DFT results

When the (112̄0) rhombohedral FeCo₄Ni₃ surface (R3m, rhombohedral) (4.9 Å thick layer) is calculated with GAM (remark: doubtful: it includes the strain energy of another functional's geometry), the surface energy γ is 2.52 J/m².

We ran r2SCAN meta-GGA on a neutral missing germanium atom (v_Ge) (site 4 of 10) in monoclinic SnGe₁₀Si (Cm, monoclinic) (supercell of 36 atoms) and found that its average outward breathing displacement of the defect's nearest neighbours is -0.154 Å and its largest displacement magnitude among host-lattice atoms is 0.248 Å.

We ran r2SCAN meta-GGA on a neutral Si vacancy in Pt2Ni2GeSi (P4mm) (24-atom cell) and found that its average outward breathing displacement of the defect's nearest neighbours is -0.021 Å and its largest displacement magnitude among host-lattice atoms is 0.089 Å.

We ran TPSS on trigonal Ba₂SH₂ (P3̄m1, trigonal) (remark: doubtful: it includes the strain energy of another functional's geometry) and found that its E_f is -1.22 eV/atom.

We ran rVV10 on monoclinic BiTeSe₄ (P2/m, monoclinic) and found that its atomic volume is 28.8 Å³ per atom.

When the (101̄0) hexagonal EuHgPb surface (P6₃mc, hexagonal) (4.3 Å thick layer) is calculated with HSE06 hybrid DFT (remark: doubtful), the electronic density of states near the Fermi level (within about 0.2 eV) is 0.468 states/eV per atom.

We ran rev-vdW-DF2 on the (110) tetragonal Hf₄MoPd surface (P4/mmm, tetragonal) (9.4 Å thick layer) (remark: doubtful: it includes the strain energy of another functional's geometry) and found that its surface energy γ is 2.01 J/m².

We ran DFT (PBEsol) on the (110) orthorhombic Sc₂SiSe surface (Cmcm, orthorhombic) (7.6 Å thick layer) and found that its surface energy γ is 1.61 J/m².